DFT results

With r2SCAN, we obtain for Zr3Ni2Cu [Cmmm] a volume per atom of 16.6 Å^3/atom.
With LDA, we obtain for CsTlTcFCl₅ [P4mm] (remark: doubtful: it includes the strain energy of another functional's geometry) a total energy with respect to the Imm2-ordered phase of -12.88 meV per atom.
With SevenNet-0 (machine-learned potential), we obtain for K₂CdGe [Cmcm] (keeping the K₂CdSn lattice) a compression modulus of 8 GPa.
With HSE06+D3(BJ), we obtain for C10F8 [P21/c] (+2.4% uniaxial strain along [010], other dimensions held) a calculated minimum vertical band gap of 4.093 eV, a total energy per atom referenced to zero strain of 0.247 meV per atom and a uniaxial stress (+ tensile, − compressive) of 0.286 GPa.
Calculations on B₆P₃NSb₂ [P3m1] with HSE06 yield a density of states N(E) averaged over approximately E_F ± 0.4 eV of 0.048 states/eV per atom.
Calculations on CrPt₂In [P4/mmm] with AM05 (remark: doubtful: it includes the strain energy of another functional's geometry) yield a heat of formation of -0.20 eV per atom.
Calculations on a sheet of Mo2S2SeTe (+0.8% biaxial strain in its plane) with LDA yield a CBM effective mass of 0.54 m₀.
Calculations on HfMoN₂ [P6̄m2] (-2.25% biaxial strain parallel to (101̄0), zero out-of-plane strain) with r2SCAN yield a density of states N(E) averaged over approximately E_F ± 0.2 eV of 0.340 states/eV per atom, a total energy per atom referenced to zero strain of 25.52 meV per atom and an avg. in-plane stress (+ = tension) of -17.02 GPa.